{"formula": "M'-YTaO4", "sg": "P2/c", "case": "+1.2% shear strain between [010] and [001]", "xc": "HSE", "average distance from each atom to its closest neighbor [Å]": 1.970, "shortest Ta nearest-neighbour distance [Å]": 1.864, "distance from Ta to its farthest first-shell neighbor [Å]": 2.198}
{"formula": "Co₅Nb₃Ti₂", "sg": "P4/mmm, tetragonal", "case": "on the lattice of Ti2Nb3Ru5", "xc": "r²SCAN", "average distance from each atom to its closest neighbor [Å]": 2.686, "mean distance between the cobalt site and the 14 closest atoms [Å]": 2.883}
{"formula": "AsBaMn", "sg": "P4/nmm, tetragonal", "case": "on the lattice of BaMnP", "xc": "GGA-PBEsol", "average distance from each atom to its closest neighbor [Å]": 2.632, "mean distance between the arsenic site and the 4 closest atoms [Å]": 2.380}
{"formula": "Au₂HgSe₃SiTe", "sg": "Cm, monoclinic", "case": "on the lattice of Ag2HgSiSe3Te", "xc": "GGA-PBEsol", "average distance from each atom to its closest neighbor [Å]": 2.451, "mean distance between the gold site and the 4 closest atoms [Å]": 2.666}
{"formula": "15R-SiC", "sg": "R3m", "case": "+1.5% shear strain between [11-20] and [1-100]", "xc": "r²SCAN", "average distance from each atom to its closest neighbor [Å]": 1.879, "shortest Si nearest-neighbour distance [Å]": 1.878, "distance from Si to its farthest first-shell neighbor [Å]": 1.894}
{"formula": "Ge₂LaMnPd", "sg": "I4̄m2, tetragonal", "case": "spins 120° spiral", "xc": "GGA-PBEsol", "average distance from each atom to its closest neighbor [Å]": 2.654}
{"formula": "BaCuMg", "sg": "P4/nmm, tetragonal", "case": "+2% biaxial strain in the (001) plane, other dimensions held", "xc": "r²SCAN", "average distance from each atom to its closest neighbor [Å]": 2.975, "shortest Mg nearest-neighbour distance [Å]": 2.740, "distance from Mg to its farthest first-shell neighbor [Å]": 3.140}
{"formula": "TmNiGe", "sg": "P63/mmc", "case": "on the lattice of TmAuGe", "xc": "GGA-PBEsol", "average distance from each atom to its closest neighbor [Å]": 2.738, "mean distance between the nickel site and the 3 closest atoms [Å]": 2.548}
{"formula": "In6AsSb5", "sg": "Pmm2", "xc": "r²SCAN", "average distance from each atom to its closest neighbor [Å]": 2.777, "a [Å]": 4.586, "b lattice parameter [Å]": 13.79, "c-axis length [Å]": 6.471, "mean distance between the indium site and the 4 closest atoms [Å]": 2.810}
{"formula": "GeNbNi", "sg": "Pnma, orthorhombic", "case": "+2% biaxial strain in the (001) plane, other dimensions held", "xc": "r²SCAN", "average distance from each atom to its closest neighbor [Å]": 2.474, "shortest Nb nearest-neighbour distance [Å]": 2.709, "distance from Nb to its farthest first-shell neighbor [Å]": 3.462}
{"formula": "Ag₃PSe₄", "sg": "Pmn2₁, orthorhombic", "case": "+1.6% biaxial strain in the (100) plane, other dimensions held", "xc": "r²SCAN", "average distance from each atom to its closest neighbor [Å]": 2.386, "shortest Ag nearest-neighbour distance [Å]": 2.628, "distance from Ag to its farthest first-shell neighbor [Å]": 3.278}
{"formula": "CrMnO₆Ti", "sg": "P312, trigonal", "case": "+3.6% shear strain between [0001] and [1-100]", "xc": "r²SCAN", "remark": "not the ground state; doubtful: the cells may differ in a second way, such as a distortion that only some of them made, so their differences needn't come from the stated change", "average distance from each atom to its closest neighbor [Å]": 1.867, "shortest Ti nearest-neighbour distance [Å]": 1.917, "distance from Ti to its farthest first-shell neighbor [Å]": 2.144}